Calculated properties

At the r2SCAN+rVV10 level, CsNb6Se8 in P-3 shows a range of the plasma energy ħω_p over all directions (highest minus lowest) of 3.08 eV.
According to r²SCAN, Cd₃AsSeCl in Cm has a heavier-carrier mean m* of 0.45 m0.
According to HSE, HgCs₄S₂ in P3m1 has a calculated bandgap of 2.15 eV.
According to r2SCAN, of the electrons alone, at long wavelengths, sodium orthotantalate (Na₃TaO₄) in C2/m has a refractive index of 1.751 and an optical anisotropy Δn of 0.090.
At the r2SCAN+rVV10 level, PdScAs in P6₃mc shows a volume per atom of 17.5 Å³/atom.
At the GGA-PBEsol level, Li2HgCd in F-43m shows a net magnetization of 0.00 Bohr magnetons per atom.
At the HSE level, calcium metaborate(I) (remark: without LO-TO splitting) shows an ω_max(Γ) of 1623 cm⁻¹.
According to HSE06+D3, BaSbI in P2₁/m has a calculated bandgap of 0.00 eV.
According to r²SCAN, Zn₄Pt₄La₃ in Immm has a volume per atom of 20.4 Å³/atom.
According to r2SCAN+rVV10, AcBaTe₂ in P4/mmm has a volume per atom of 39.4 Å³/atom.
According to GGA-PBEsol, Be₂Mo₆C₇ in R3m has an average linear CTE at 300 K from full quasi-harmonic PBEsol calculations of 4.3 ppm/K and a PBEsol thermal expansion mode cancellation ratio −α_neg/α_pos at 300 K of 0.0 %.
At the r²SCAN level, Au₂Ti in I4/mmm shows a maximum on-site magnetic moment of 0.65 μ_B, a saturation magnetization of 0.00 T, an absolute spin polarisation at the Fermi level of 0.0 % and an energy advantage of parallel spin alignment over the best alternative arrangement of -18 meV per magnetic atom.
According to r²SCAN, Y₅Ca₃P₄ in P4/mmm has a frequency of the highest optical mode at q = 0 neglecting LO–TO splitting of 323 cm⁻¹, a frequency of the lowest-lying optical mode of 35 cm⁻¹ and a ν(Ca) for oscillation in unison with its own images of 117 cm⁻¹.
According to HSE06+D3, Mg₂Cu₂Se₃ in R-3m has a volume per atom of 17.6 Å³/atom.
At the time-dependent r2SCAN level, tetragonal barium tungstate shows an energy of the dominant peak in the electron energy-loss spectrum from time-dependent DFT of 26.6 eV.
At the rev-vdW-DF2 level, Y₂CI₂ in R-3m shows a volume per atom of 26.7 Å³/atom.
At the G0W0 with spin-orbit coupling level, Ga₃Si₂HSe₃ in P-3m1 shows a calculated bandgap of 2.37 eV.
According to r2SCAN+rVV10, Ra4PtSe3 in Pm-3m has a volume per atom of 38.1 Å³/atom.
According to r2SCAN+rVV10, K₂Ge₃O₇ in Cmc2₁ has a net magnetization of 0.00 Bohr magnetons per atom.
According to r²SCAN, Cu3Au-type SnNi₃ has a spin polarization of the current (negative for minority spin) of 0.0 %, a minimum plasma frequency over all directions of 1.74 eV, a maximum plasma frequency over all directions of 1.74 eV, a ρ0λ of 30.3 10⁻¹⁶ Ω m², a ρλ along the best axis of 30.3 10⁻¹⁶ Ω m² and a worst-axis ρλ product of 30.3 10⁻¹⁶ Ω m².
In experiments on KNO3 (Pnma), the density is 2.1 g/cm³ (specific gravity) and the cohesive energy is 1804.1 kJ/mol (enthalpy of atomisation at 298 K). At the r²SCAN level, α-potassium nitrate shows a density of 2.16 g/cm^3, a decomposition energy (negative if stable) of -144 meV atom⁻¹ and an E_coh per atom of 3.89 eV atom⁻¹.
According to r2SCAN+rVV10, CaBaTe₂ in R-3m has a mh* along the heaviest direction of 0.69 m0, a splitting between the top two valence bands at the VBM of 0.08 eV, a minimum energy separation to the next conduction band for states near the CBM of 2.29 eV and a minimum energy spacing between the highest and second-highest valence bands near the band edge of 0.02 eV.
At the r²SCAN level, NiSmCaO₄ in I4mm shows a density of 6.32 g/cm^3, a decomposition energy (negative if stable) of 35 meV atom⁻¹ and a density of states at the Fermi level of 0.13 per eV per atom.
At the r2SCAN+rVV10 level, Tl2HgI4 in I-42m shows a net magnetization of 0.00 Bohr magnetons per atom.